Simulation summary

Y3N2 (R-3m), (11-20) surface, 6.9 Å film by r2SCAN+SOC -> density of states within about 0.2 eV of the Fermi level 0.687 states/eV per atom
Ta5Mo4Pt (P4/mmm, No. 123), (101) slab, thickness t = 9.5 Å by HISS -> density of states within about 0.2 eV of the Fermi level 0.610 states/eV per atom
Ag4Al5 (P-1, No. 2), (001) slab, thickness t = 13.5 Å by PBEsol (remark: doubtful) -> density of states within about 0.2 eV of the Fermi level 0.308 states/eV per atom
Zr6AlO (R-3, No. 148) by HSE06 -> density of states within about 0.2 eV of the Fermi level 0.605 states/eV per atom
Zr2RuZn (P4/mmm, No. 123), (110) slab, thickness t = 4.6 Å by r2SCAN -> density of states within about 0.2 eV of the Fermi level 1.011 states/eV per atom
Ni2HfGe2 (P4/nmm, No. 129), (100) slab, thickness t = 5.6 Å by r2SCAN+rVV10 -> density of states within about 0.2 eV of the Fermi level 0.656 states/eV per atom
HfNb2WN4 (P-6m2, No. 187), (11-20) slab, thickness t = 5.9 Å by PBEsol -> density of states within about 0.2 eV of the Fermi level 0.570 states/eV per atom
Sc5SiSe4, thin (100)-oriented layer, t_film ≈ 9 Å, surface ∥ parent {310}_cubic, outermost Se → Te by LDA -> density of states within about 0.2 eV of the Fermi level 0.502 states/eV per atom
Mg4PdAu2 (R-3m, No. 166), (0001) slab, thickness t = 21.9 Å by PBEsol -> density of states within about 0.2 eV of the Fermi level 0.352 states/eV per atom
MgInSnBi, thin (110)-oriented layer, slab thickness of about 7 Å, indexed in the ordered cell, In atoms nearest the surface replaced with Tl by PBEsol (remark: doubtful) -> density of states within about 0.2 eV of the Fermi level 0.518 states/eV per atom
Y4ScAu5 (P4/mmm, No. 123), (110) slab, thickness t = 4.9 Å by r2SCAN -> density of states within about 0.2 eV of the Fermi level 0.944 states/eV per atom
Y2MnGa3 (P6_3/mmc, No. 194), (10-10) slab, thickness t = 4.8 Å by HSEsol (remark: doubtful) -> density of states within about 0.2 eV of the Fermi level 0.358 states/eV per atom
Ta2W3S10 (Cm, No. 8), two-dimensional crystal, 2L by HSE06+D3(BJ) -> density of states within about 0.2 eV of the Fermi level 0.231 states/eV per atom
Cr8Ru5, (10-11) film, about 8 Å thick, with Mo for the outermost Cr by r2SCAN -> density of states within about 0.2 eV of the Fermi level 1.079 states/eV per atom
Ni2GaP, thin (010)-oriented layer, slab thickness of about 8 Å, indexed in the ordered cell, P atoms nearest the surface replaced with Sb by HSE06 -> density of states within about 0.2 eV of the Fermi level 0.297 states/eV per atom
β-NiAs2, (100) slab, thickness t = 7.1 Å by r2SCAN -> density of states within about 0.2 eV of the Fermi level 0.467 states/eV per atom
HfZr2MoC4 (R3m, No. 160), (11-20) slab, thickness t = 8.1 Å by HSE06 -> density of states within about 0.2 eV of the Fermi level 0.197 states/eV per atom
Sc3Zr (P4/mmm), (110) surface, 11.3 Å film by r2SCAN+SOC -> density of states within about 0.2 eV of the Fermi level 1.696 states/eV per atom
SmAgPb (P6_3mc, No. 186), (10-10) slab, thickness t = 4.2 Å by PBEsol+SOC (remark: doubtful) -> density of states within about 0.2 eV of the Fermi level 4.013 states/eV per atom
YNi2Zn4 (I4/mmm, No. 139), (100) slab, thickness t = 9.5 Å by HSE06 -> density of states within about 0.2 eV of the Fermi level 0.354 states/eV per atom
ScHfCo2 (P4/mmm, No. 123), (110) slab, thickness t = 8.8 Å by PBEsol -> density of states within about 0.2 eV of the Fermi level 0.664 states/eV per atom, spin polarisation near the Fermi level -0.84 %, largest spin moment on one atom 0.123 μB
Ti3GaC (P4/mbm), (100) surface, 8.7 Å film by HSE06 -> density of states within about 0.2 eV of the Fermi level 0.541 states/eV per atom
Ni8Te (I4/mmm, No. 139), (001) slab, thickness t = 7.2 Å by vdW-DF2 -> density of states within about 0.2 eV of the Fermi level 1.455 states/eV per atom, spin polarisation near the Fermi level -55.74 %, largest spin moment on one atom 0.451 μB
TiVInC (P6_3mc, No. 186), (11-20) slab, thickness t = 6.1 Å by r2SCAN+rVV10 -> density of states within about 0.2 eV of the Fermi level 0.589 states/eV per atom
GdCd3 (P6_3/mmc, No. 194) by r2SCAN -> density of states within about 0.2 eV of the Fermi level 0.521 states/eV per atom, spin polarisation near the Fermi level -12.01 %, largest spin moment on one atom 6.916 μB
ScPd5Zn4 (P4/mmm, No. 123), (110) slab, thickness t = 9.0 Å by AM05 -> density of states within about 0.2 eV of the Fermi level 0.344 states/eV per atom
LaRuSn3 (I4mm, No. 107), (100) slab, thickness t = 7.1 Å by r2SCAN -> density of states within about 0.2 eV of the Fermi level 0.682 states/eV per atom
Sr4In2Ga, thin (10-11)-oriented layer, slab thickness of about 14 Å, indexed in the ordered cell, Sr atoms nearest the surface replaced with Ca by optB88-vdW -> density of states within about 0.2 eV of the Fermi level 0.910 states/eV per atom
TaW3 (Immm, No. 71) by SOGGA -> density of states within about 0.2 eV of the Fermi level 0.371 states/eV per atom, mean Fermi velocity 7.678 10⁵ m/s
V2Pt3Se5Te5 (Cm, No. 8), two-dimensional crystal, 2L by rVV10 -> density of states within about 0.2 eV of the Fermi level 0.413 states/eV per atom, spin polarisation near the Fermi level 43.06 %, largest spin moment on one atom 1.102 μB
Co2NiGa3 (P4/mmm, No. 123), (110) slab, thickness t = 7.9 Å by r2SCAN -> density of states within about 0.2 eV of the Fermi level 0.420 states/eV per atom, spin polarisation near the Fermi level -27.71 %, largest spin moment on one atom 1.242 μB
La3AuZn2, thin (110)-oriented layer, roughly 8 Å in thickness, outermost Au sites occupied by Ag by PBEsol -> density of states within about 0.2 eV of the Fermi level 1.149 states/eV per atom